Calculated properties

At the r²SCAN+rVV10 level, Sr6RhPd (C2/m) shows an elastic constant (C11) of 39.9 GPa, an elastic constant (C12) of 8.9 GPa, an elastic constant (C13) of 13.4 GPa, an elastic constant (C22) of 26.7 GPa, an elastic constant (C23) of 9.6 GPa and an elastic constant (C33) of 35.7 GPa.
At the r²SCAN+U level, CoAl2O4 (P3m1) shows an elastic constant (C11) of 372 GPa, an elastic constant (C12) of 140 GPa, an elastic constant (C13) of 119 GPa, an elastic constant (C33) of 396 GPa, an elastic constant (C44) of 86.3 GPa and an elastic constant (C14) of -34.5 GPa.
According to r²SCAN, SrRhO₂ (Cmcm) (remark: elastically unstable) has an elastic constant (C44) of 28.2 GPa, an elastic constant (C55) of -29.5 GPa and an elastic constant (C66) of 43.2 GPa.
At the r²SCAN level, Zr₂MnAg (P4/mmm) shows an elastic constant (C11) of 154 GPa, an elastic constant (C12) of 41.5 GPa, an elastic constant (C13) of 84.0 GPa, an elastic constant (C33) of 128 GPa, an elastic constant (C44) of 63.0 GPa and an elastic constant (C66) of 31.7 GPa.